{"formula": "hydroxylated (-111) face of monoclinic-phase ZrO2 bearing 4.5 bridging OH groups per square nanometer", "case": "O atom (bonded to C and Si, and to Zr of the surface; one of 3 alike) of intact adsorbed Si(OEt)4, adsorbate coverage of 0.75 per nm²", "xc": "r2SCAN+rVV10", "remark": "a bond of the surface opens", "O–C bond length [angstrom]": 1.45, "O–Si bond length [angstrom]": 1.73, "r(O_ads–Zr_surf) [angstrom]": 2.33, "height along the surface normal, measured from the adsorbate-free slab's topmost heavy atom [angstrom]": 0.7}